GGA-PBE gives Ni4CeSi in Cmmm ((001) biaxial strain, ε = -0.75%) a unit cell dimension a of 5.042 Å, a b of 8.095 Å, a cell length c of 4.051 Å, a crystallographic density Dx of 8.094 g/cm3, a mean nearest-neighbour distance of 2.452 Å and a minimum first-shell distance around Ce of 2.739 Å.
GGA-PBEsol gives Y2GeSiO7 in Cm (under uniaxial strain of -1% in the [001] direction) a unit cell dimension a of 6.929 Å, a b of 9.082 Å, a cell length c of 4.798 Å, a crystallographic density Dx of 4.390 g/cm3, a mean nearest-neighbour distance of 1.783 Å and a minimum first-shell distance around Y of 2.207 Å.
GGA-PBEsol predicts that NaLiNb2O6 in R3 has a unit cell dimension a of 5.335 Å, a cell length c of 13.80 Å, a crystallographic density Dx of 4.565 g/cm3, a mean nearest-neighbour distance of 1.957 Å, a minimum first-shell distance around Li of 2.190 Å and a largest Li–ligand distance in the first coordination shell of 2.220 Å.
GGA-PBEsol gives AlGa3In2Sb6 in Pmm2 ((100) biaxial strain, ε = +1.2%) a unit cell dimension a of 4.383 Å, a b of 13.46 Å, a cell length c of 6.334 Å, a crystallographic density Dx of 5.316 g/cm3, a mean nearest-neighbour distance of 2.701 Å and a minimum first-shell distance around In of 2.805 Å.